DFT results

orthorhombic ordered K0.2Na0.8Br (Immm)
functional: HSE06
calculated electronic band gap: 5.3 eV